First-principles data

CaLaCo3O7 in P21 by PBE+U -> formation enthalpy -2.17 eV per atom
hexagonal diamond Sn by GFN1-xTB (tight binding) -> GH 20.76 GPa, Young's modulus (Voigt–Reuss–Hill average) 55.63 GPa, elastic stiffness constant C11 88.62 GPa, elastic stiffness constant C12 47.48 GPa, elastic stiffness constant C13 38.03 GPa, elastic stiffness constant C33 96.42 GPa; vs experiment: Sn (I41/amd): shear modulus = 21 GPa, Young's modulus = 55 GPa (298 K)
Co3 Fe1 Mn1 Pt3 in P4mm, tetragonal by PBEsol (remark: doubtful: it includes the strain energy of another functional's geometry) -> formation enthalpy -0.09 eV per atom
O3 W1 in Pm3̄m, cubic by r²SCAN -> lowest optical-branch frequency at the BZ center (negative for an imaginary mode) -267.4 cm⁻¹
tetragonal perovskite SrZrO₃ by PBE -> lattice parameter along the a axis 5.804 Å, lattice parameter c 8.383 Å, ρ 5.335 g/cm³, mean nearest-neighbor separation 2.206 Å; vs experiment: a = 5.85, c = 8.295 Å (tetragonal, high-temperature form, above 900 C), density = 5.3 g/cm³ (tetragonal perovskite, 1173 K, theoretical density)
ordered GaSe₀.₂₅S₀.₇₅ in P6̄m2, hexagonal by PBE+D3(BJ) -> ρ 4.196 g/cm³, mean nearest-neighbor separation 2.387 Å, lattice parameter along the a axis 3.650 Å, lattice parameter c 31.15 Å
Cu3 Mg1 O4 in P4̄3m, cubic by vdW-DF2 -> total magnetic moment per atom 0.00 Bohr magnetons per atom
AlCu in P4/mmm, +1.5% biaxial strain in the (001) plane by PBEsol (remark: without LO-TO splitting) -> highest-frequency Γ mode without LO–TO splitting 253 cm⁻¹
Al1 Ga5 N6 in P31m, trigonal by PBE -> electron band mass 0.19 mₑ
Co1 Ti1 in Pm3̄m, cubic, -0.75% biaxial strain parallel to (001) by r²SCAN -> total magnetic moment per atom 0.43 Bohr magnetons per atom
ordered HgS₀.₅Te₀.₅ in P3m1, trigonal, in the unit cell of Cd₂STe by LDA (remark: without LO-TO splitting) -> highest-frequency Γ mode without LO–TO splitting 254 cm⁻¹
LaYO3 in P-3m1, +1.5% biaxial strain in the (0001) plane by PBEsol -> electron band mass 1.03 mₑ
Fe3 Te3 Tl1 in P6₃/m, hexagonal by LDA -> density of states N(E) averaged over approximately EF ± 0.4 eV 0.635 states/eV per atom, spin polarisation near the Fermi level 37.59 %, maximum site-projected spin moment 2.187 μ_B
Cu1 Pt1 Zr2 in P4/mmm, tetragonal by r2SCAN+SOC (remark: doubtful: it includes the strain energy of another functional's geometry) -> formation enthalpy -0.57 eV per atom
Al3 C3 In1 in P6̄m2, hexagonal by PET-MAD-S 1.6 (machine-learned potential) -> average volume per atom 13.7 A^3/atom
InAlAs2 in P-3m1, on the lattice of GaAlAs2 by MACE-MPA-0 (machine-learned potential) -> lowest optical-branch frequency at the BZ center (negative for an imaginary mode) 110.0 cm⁻¹